* α-cristobalite SiO2(101) with 4.9 single silanols per nm², reaction O-Ni(C5H5)* + N2H4 → O-Ni(NHNH2)* + CpH (co-reactant's ligand exchange; following O-H* + NiCp2 → O-Ni(C5H5)* + CpH; the grafted Ni is bonded to one O of the surface), 1.63 nm² cell: transition-state theory on rev-vdW-DF2//r2SCAN+rVV10 (remark: r2SCAN+rVV10 missed its lab check on barriers) log10 of the surface reaction rate constant in s⁻¹, starting from the adsorbed state, at 400 °C 0.5
* bare (0001)-oriented rhenium surface, ordered monolayer of the carboxylic acid C7H6O2 (R-COOH → RCOO* + ½ H2, R = phenyl), 2-molecule cell, 5.08 molecules/nm²: optB88-vdW on rev-vdW-DF2 geometries (remark: not checked against measurements) per-molecule reaction energy ΔE_r (from the uncoated surface and gaseous reactant, ΔE_r < 0 favorable) -2.06 eV
* formation of the [ScF₃(OH)(H₂O)₂]⁻ anion by H⁺ release from aqueous [ScF₃(H₂O)₃]: PBE0-D3(BJ)/SMD//B3LYP-D4 with no outer waters and a literature proton hydration energy (remark: the same calculation in ωB97M-V/SMD missed its lab check; the method's mean absolute error on like measurements is 4.1 log units) pKa value at 25 °C 11.6
* cubic diamond (C), defect pair of oxygen on a lattice site and beryllium on a lattice site, μ_tot(q = 0) = 0 μB, μ_tot(q = -1) = 1 μB: HSE06 hybrid DFT (remark: other motions may carry the capture; the carrier changes its orbital on the way; such barriers missed their lab check, and real ones can be far lower) Marcus activation energy for electron capture by the defect in charge state 0 0.97 eV, Marcus barrier for hole capture in charge state -1 0.37 eV
* a-HfO₂ (6.7 OH/nm²), gain peak (mostly the O-H stretch of OH bonded to two Hf) in the infrared difference spectrum (after less before, reacting groups only, field normal to the surface, 20 cm-1 line width) of the step O-H* + O-HfCl3* → (O)2HfCl2* + HCl (earlier: HfCl4 binds at O-H and loses Cl as HCl), 1.2 nm² per periodic cell: r2SCAN+rVV10 (remark: such values missed their lab check in r2SCAN+rVV10; one small patch, and a learned potential made the glass; the product may have lower forms) ν̃_harm 3780 1/cm
* AlGaSb₂ in P-4m2, tin-for-antimony substitution, ordered alloy: DD-RSH-CAM (remark: spin-orbit coupling matters here, and is left out; may be too deep; this method missed its lab check) E(0/−1) - E_VBM 0.17 eV, E_CBM - E(0/−1) 0.99 eV
* zinc-blende GaAs in F-43m, Ga on As's site next to N on As's site, in its lowest form at each charge: DD-r2SCAN relaxation volume in charge state -1 with the Fermi level at the valence band maximum -25.2 Å³, relaxation volume for q = -1, E_F at the CBM -43.4 Å³, minimum dE_f/dε over defect orientations for biaxial tensile strain in the (001) plane, q = -1, E_F at the VBM 90 meV/%, maximum dE_f/dε over defect orientations for biaxial tensile strain in the (001) plane, q = -1, E_F at the VBM 157 meV/%, minimum ∂E_form/∂ε over orientations, uniaxial tension along [110] with lateral relaxation, charge state -1, Fermi level at E_v 39 meV/%, maximum strain derivative of the defect formation energy over orientations, uniaxial tension along [110], charge state -1, Fermi level at the VBM 78 meV/%
* CH₂CHCH* → CHCHCH* + H* on the Si/Ti-terminated C54-TiSi₂(131) surface (lattice parameters a < b < c): rev-vdW-DF2 (remark: not checked against measurements) reaction energy E_rxn, non-interacting separate adsorbates 0.11 eV